Computed values

Crystal	System	Functional	Remark	Result
aqueous cleavage of the Si-O bond of SiF-O at a corner of the cage Si4O6, whose other corners bear H (a cluster model of SiO2) by acid hydrolysis with H3O⁺	etchant conc. 1 M, 3 added explicit waters, 2nd alternate to the lowest path located, associative type	ωB97M-V/SMD//B3LYP-D4	this method missed its lab check; probably too high, as the hydronium must stay beside the bond	free energy of activation ΔG_act (25 °C, max. rise from reactants or any prior minimum) 69.0 kJ/mol
hydrolysis of the Si–N bond in the silicon nitride cluster model Si(NH2)2F-NHSiH3 by water in aqueous solution	no further explicit waters, etchant at 1 mol/L, associative path	r²SCAN-D4/SMD//B3LYP-D4	this method missed its lab check; probably overstates the barrier, as another protonated group would leave first; ωB97M-V's Si-N barriers are far below those from measured etch rates	free energy of activation ΔG_act (25 °C, max. rise from reactants or any prior minimum) 103.4 kJ/mol; log10 of the Eyring rate constant per bond (s⁻¹) in pure water at 25 °C -5.3
Si–C bond-breaking reaction of Si(CH2SiH3)2(OH)-CH2SiH3 (a cluster modeling SiC or SiCO) with HF2⁻ in water	microsolvated by 3 extra waters, 1 mol/L etchant, associative route	r²SCAN-D4/SMD//B3LYP-D4	this method missed its lab check	free energy of activation ΔG_act (25 °C, max. rise from reactants or any prior minimum) 147.8 kJ/mol; log10 of the Eyring rate constant per bond (s⁻¹) at 25 °C and 1 M etchant -13.1
hydrolytic Si–N scission mediated by aqueous HF in a Si(NH2)3-NH2 cluster representing silicon nitride	microsolvated by 3 extra waters, 1 mol/L etchant, associative route	r²SCAN-D4/SMD//B3LYP-D4	this method missed its lab check; ωB97M-V's Si-N barriers are far below those from measured etch rates	ΔG‡(25 °C, largest rise from reactants or any earlier minimum, incl. off-path) 64.1 kJ/mol; log10 of the Eyring rate constant per bond (s⁻¹) at 25 °C and 1 M etchant 1.6
aqueous cleavage of the Si-O bond of Si(OH)3-OAl(OH)3⁻ (a cluster model of a silicate of Al) by F⁻	microsolvated by 3 extra waters, 1 mol/L etchant, associative route	ωB97M-V/C-PCM//B3LYP-D4	this method missed its lab check; continuum solvation is poor at so high a charge; the metal has fewer neighbors than in many solids, so may react far more easily than its film; the metal may hold too few waters; forms with a further bridge, which can be much lower, were left out	free energy of activation ΔG_act (25 °C, max. rise from reactants or any prior minimum) 90.3 kJ/mol; log10 of the Eyring rate constant per bond (s⁻¹) at 25 °C and 1 M etchant -3.0
the aqueous cleavage of the Mo-O bond of MoO2(OH)-OMoO2OH (a cluster model of MoO3) by HF2⁻	3 further explicit waters, etchant at 1 mol/L, a path on which the metal first binds the new group	LC-ωPBE-D3(BJ)/SMD//B3LYP-D4	this method missed its lab check; rough, as its top isn't a saddle; the metal has fewer neighbors than in many solids, so may react far more easily than its film; the metal may hold too few waters; ωB97M-V's barriers on metals are below measured ones; forms with a further bridge, which can be much lower, were left out	free energy of activation ΔG_act (25 °C, max. rise from reactants or any prior minimum) 35.3 kJ/mol; log10 of the Eyring rate constant per bond (s⁻¹) at 25 °C and 1 M etchant 6.6
the aqueous cleavage of the Si-O bond of Si(OSiH3)(OH)2-OSiH3 (a cluster model of SiO2) by OH⁻ with N(CH3)4⁺	3 further explicit waters, etchant at 1 mol/L, its parts already together, associative path	LC-ωPBE-D3(BJ)/SMD//B3LYP-D4	this method missed its lab check	free energy of activation ΔG_act (25 °C, max. rise from reactants or any prior minimum) 62.4 kJ/mol; lg(k/s⁻¹) per bond from Eyring theory at 25 °C and c(preassociated etchant) = 1 mol/L 1.9
cleavage of the Hf–O bond by aqueous HF2⁻ in the Hf(OH)3-OHf(OH)3 cluster model of HfO2	1 further explicit water, etchant at 1 mol/L, a path on which the metal first binds the new group	ωB97M-V/SMD//B3LYP-D4	this method missed its lab check; the metal has fewer neighbors than in many solids, so may react far more easily than its film; the metal may hold too few waters; with so few waters the separated reactants lie too high, so the etchant seems too reactive; ωB97M-V's barriers on metals are below measured ones; forms with a further bridge, which can be much lower, were left out	free energy of activation ΔG_act (25 °C, max. rise from reactants or any prior minimum) 63.0 kJ/mol; log10 of the Eyring rate constant per bond (s⁻¹) at 25 °C and 1 M etchant 1.8